Simulation summary

Mo3MnB4 (Pmm2) | r2SCAN meta-GGA | free-carrier plasma energy without interband screening 4.61 eV | minimum Drude plasma frequency over polarization directions 4.09 eV | plasmonic quality factor −ε_1/ε_2 at 633 nm 0.05 | solar absorptance at zero transmittance 39 % | luminous transmittance T_lum for a 10 nm thin film 20 % | hyperbolic spectral bandwidth Δ(ħω) 0.00 eV
K4NaCuAs2 (P63/mmc) | r2SCAN+rVV10 | CBM effective mass 0.26 m0
Ca3Ir2Si3 (Cmcm) | r2SCAN meta-GGA | plasma frequency ω_p 3.25 eV | √⟨v_F²⟩ 4.09 ×10⁵ m/s | product of electrical resistivity ρ and carrier mean free path λ 20.7 ×10⁻¹⁶ Ω m² | ħω_p,min 1.76 eV | highest plasma frequency ω_p in any direction 4.49 eV | ρλ along the most favorable axis 11.7 ×10⁻¹⁶ Ω m²
AgV4Se8 (C2/m) | r2SCAN meta-GGA | Ag-4d N(E_F) per eV per Ag atom 0.19 | V-3d N(E_F) per eV per V atom 0.32 | Se-4p N(E_F) per eV per Se atom 0.23
BaCuOsO₅ (C2/c, No. 15) | r2SCAN+U | d_NN(Os–O) 1.87 Å | d_NN(Cu–O) 1.96 Å | d_NN(Ba–O) 2.62 Å
Y₅ZrCu₄ (P4/mmm, No. 123) | r2SCAN meta-GGA | magnetization M 0.00 μ_B/atom
Na6CoSe4 (P63mc) | r2SCAN meta-GGA | number of electrons in occupied 3d states per Co atom 7.5 | Co 3d-band center vs. VBM (occupied states) -2.13 eV | number of electrons in occupied 4p states per Se atom 5.3 | Se 4p-band center vs. VBM (occupied states) -1.75 eV
Zn3Mn3O8 (C2/m) | r2SCAN+U | number of electrons in occupied 3d states per Zn atom 9.9 | Zn 3d-band center vs. VBM (occupied states) -5.80 eV | number of electrons in occupied 3d states per Mn atom 4.9 | Mn 3d-band center vs. VBM (occupied states) -4.65 eV | number of electrons in occupied 2p states per O atom 5.2 | O 2p-band center vs. VBM (occupied states) -4.39 eV
Ni2RuPdAl4 (R-3m) | r2SCAN meta-GGA | free-carrier plasma energy without interband screening 4.65 eV | minimum Drude plasma frequency over polarization directions 4.22 eV | energy of the lowest plasmon mode 19.58 eV | plasmonic quality factor −ε_1/ε_2 at 633 nm 0.57 | solar absorptance at zero transmittance 40 % | luminous transmittance T_lum for a 10 nm thin film 40 %
YRhZn (Pnma, No. 62) | r2SCAN meta-GGA | reflectance dip wavelength 430 nm | dip reflectance 55 %
Ag2InGa (R3m) | r2SCAN meta-GGA | free-carrier plasma energy without interband screening 8.32 eV | minimum Drude plasma frequency over polarization directions 7.48 eV | energy of the lowest plasmon mode 10.25 eV | plasmonic quality factor −ε_1/ε_2 at 633 nm 1.4 | solar absorptance at zero transmittance 17 % | luminous transmittance T_lum for a 10 nm thin film 20 %
BaCa₃Au (Pm3̄m, No. 221) | r2SCAN meta-GGA | plasma frequency ω_p 2.80 eV | √⟨v_F²⟩ 4.26 ×10⁵ m/s | product of electrical resistivity ρ and carrier mean free path λ 28.2 ×10⁻¹⁶ Ω m² | degree of spin polarization of the current 16 %
Pt₇InSn₂Bi₂ (I4/mmm, No. 139) | r2SCAN meta-GGA | number of electrons in occupied 5d states per Pt atom 9.0 | centroid of the occupied Pt 5d PDOS (E_F = 0) -3.06 eV | number of electrons in occupied 5s states per In atom 1.1 | centroid of the occupied In 5s PDOS (E_F = 0) -6.55 eV | number of electrons in occupied 5p states per In atom 2.1 | centroid of the occupied In 5p PDOS (E_F = 0) -4.39 eV
KCaAl2F9 (C2221) | r2SCAN shifted to the HSE06 gap | n_∞ 1.39 | high-frequency dielectric constant 1.94 | index of refraction n for 589 nm light 1.40 | long-wavelength birefringence 0.002 | Δn(589 nm) 0.002 | Abbe no. 130
La6P5S (C2/m) | r2SCAN+rVV10 | bulk elastic modulus 80 GPa
Sr₂LaGe₆ (P6/mmm, No. 191) | r2SCAN meta-GGA | 450 nm reflectance 51 % | 550 nm reflectance 55 % | 633 nm reflectance 55 % | 650 nm reflectance 54 %
γ-Cu₉Al₄ | r2SCAN meta-GGA | Cu-3d N(E_F) per eV per Cu atom 0.076 | Al-3p N(E_F) per eV per Al atom 0.30
HfNi₉Sn₂ (P4/mmm, No. 123) | r2SCAN meta-GGA | interband contribution to ε_2 at 0.5 eV 35 | interband contribution to ε_2 at 0.75 eV 52 | interband contribution to ε_2 at 1 eV 71 | interband contribution to ε_2 at 1.25 eV 54 | interband contribution to ε_2 at 1.5 eV 49 | interband contribution to ε_2 at 2 eV 23
ordered LaNiSb₀.₅P₀.₅ (P6̄m2, No. 187) | r2SCAN meta-GGA | ε_1 at 633 nm 5.3 | dielectric loss factor ε″ at 633 nm wavelength 18
Sr₄Zr₄O₁₁ (P1, No. 1) | r2SCAN meta-GGA | bulk elastic modulus 141 GPa
Sr₂YCu₂CoO₇ (Fmmm, No. 69) | r2SCAN+U | N_v at 300 K 1.1e+20 cm^-3 | ΔE to next VB (same spin) 0.00 eV | absolute VBM↑–VBM↓ separation 0.02 eV
Nb₁₃W₃ (Amm2, No. 38) | r2SCAN meta-GGA | hyperbolic spectral bandwidth Δ(ħω) 0.00 eV | mean imaginary dielectric constant ε₂ due to interband transitions at wavelengths of 800 to 2500 nm 18
YPd₄Zn₂Al (R3̄m, No. 166) | r2SCAN meta-GGA | Y-4d N(E_F) per eV per Y atom 0.58 | Pd-4d N(E_F) per eV per Pd atom 0.20 | Zn-3d N(E_F) per eV per Zn atom 0.008 | Al-3p N(E_F) per eV per Al atom 0.39
Sc₄Bi₂AsTe (P2/m, No. 10) | r2SCAN+rVV10 | ratio of absorption cross-section to particle volume for a small sphere suspended in water at wavelengths of 400 to 700 nm 12 μm²/μm³ | ratio of absorption cross-section to particle volume for a small sphere suspended in water at wavelengths of 700 to 1350 nm 6.2 μm²/μm³
Y₆Ge₂SiSe₃ (C2/m, No. 12) | r2SCAN+rVV10 (remark: metallic, and in good metals electrons carry most of the heat) | Pugh's ductility index (B/G) 1.53 | longitudinal sound velocity 5.07 km s⁻¹ | shear sound velocity 3.00 km s⁻¹ | mean sound speed 3.32 km s⁻¹ | θ_Debye 339 K | minimum lattice thermal conductivity 0.73 W/mK
Pt2AuZn (R-3m) | r2SCAN meta-GGA | d_NN(Pt–Zn) 2.60 Å | Au–Au nearest-neighbor distance 2.82 Å
LuNbOs₂ (P4/mmm, No. 123) | r2SCAN meta-GGA | magnitude of the Nb quadrupole coupling constant 8.89 MHz | frequency of the uppermost Nb NQR line 1.48 MHz
Zr₆In₅Al (Immm, No. 71) | r2SCAN meta-GGA | free-carrier plasma energy without interband screening 4.35 eV | minimum Drude plasma frequency over polarization directions 3.45 eV | energy of the lowest plasmon mode 14.83 eV | solar absorptance at zero transmittance 47 % | luminous transmittance T_lum for a 10 nm thin film 29 % | hyperbolic spectral bandwidth Δ(ħω) 0.00 eV
PmPo (Fm3̄m, No. 225) | r2SCAN+rVV10 | number of electrons in occupied 5d states per Pm atom 2.3 | centroid of the occupied Pm 5d PDOS (E_F = 0) -3.00 eV | number of electrons in occupied 6p states per Po atom 4.4 | centroid of the occupied Po 6p PDOS (E_F = 0) -4.23 eV
Na₂Mg₂P₃O₉N (P2₁3, No. 198) | r2SCAN meta-GGA | CBM effective mass 0.50 m0
Na₂BaTiSe₄ (I4̄2m, No. 121) | r2SCAN+rVV10 shifted to the HSE06 gap | calculated blueshift of the absorption onset from the bandgap 0.17 eV | direct optical absorption onset E_onset at 10 μm⁻¹ 3.12 eV | absorption coefficient at 589 nm from direct transitions 0.00 per μm | ideal solar conversion efficiency of a 0.5 micron thick PV cell without phonon-assisted absorption 8.2 %
MgSeO₃·2H₂O (P2₁/c, No. 14) | r2SCAN meta-GGA | elastic stiffness C46 -6.2 GPa